Task: estimate the PET-OMat-S (machine-learned potential) result for Hg2Zn5S5Se2 in No. 160.
Answer: lowest q = 0 optical phonon frequency ν_opt (minus sign if imaginary) 21.77 1/cm

Q: What does MACE-MPA-0 (machine-learned potential) give for MnCuGa2 in No. 123?
A: The lowest q = 0 optical phonon frequency ν_opt (minus sign if imaginary) is 85.61 1/cm.